We ran MACE-MPA-0 (machine-learned potential) on ReO3 [P6322, no. 182] (biaxially strained by +3% in the (0001) plane, cell otherwise fixed) (remark: without LO-TO splitting) and found that its top optical phonon is 793 cm-1.
When MnNiGaSn [F-43m, no. 216] is calculated with PBE, the volume is 16.2 Å³/atom.